[r2SCAN] α-trisilicon tetranitride [P31c], hydrogen incorporated on the nitrogen sublattice, Wyckoff 2a site, 3-fold coordinated by Si, mean neighbour distance 1.73 Å: nearest-neighbor H-Si distance (charge state -2) = 1.53 angstrom, H displacement from the ideal lattice site, charge state -2 = 1.18 angstrom, nearest-neighbor H-Si distance (charge state -4) = 1.51 angstrom, H displacement from the ideal lattice site, charge state -4 = 1.44 angstrom